At the HSEsol level, NiPS<sub>3</sub> (C2/m) (ε_[100] = +3%, uniaxial) shows a total magnetic moment per atom of 0.00 μB/atom.
At the HSE06 level, MnRuRhGa (R3m) (at 6 GPa) shows a total magnetic moment per atom of 0.00 μB/atom.
According to PBEsol, Heusler-type Mn<sub>3</sub>Si (remark: doubtful) has a total magnetic moment per atom of 0.27 μB/atom.
According to PBEsol, Nb<sub>2</sub>Cu<sub>3</sub>Al (P6<sub>3</sub>/mmc) has a total magnetic moment per atom of 0.11 μB/atom.